A Cr atom occupying a B lattice site in zinc blende BP (charge-neutral, N↑ − N↓ = 3) was studied in HSE06 (remark: rough, as its electronic state depends on the k-points; rough, as an atom is too loosely held to be harmonic), where its Cr self-force constant along the softest principal axis equals 15.6 eV/Å², its middle eigenvalue of the on-site force-constant matrix of Cr equals 15.6 eV/Å² and its largest eigenvalue of the on-site force-constant matrix of Cr equals 23.6 eV/Å². A Cr atom occupying an Al lattice site in α-Al₂O₃ (R3̄c) (charge-neutral, N↑ − N↓ = 3) was studied in PBEsol, where its Cr self-force constant along the softest principal axis equals 26.1 eV/Å², its middle eigenvalue of the on-site force-constant matrix of Cr equals 28.4 eV/Å² and its largest eigenvalue of the on-site force-constant matrix of Cr equals 28.4 eV/Å².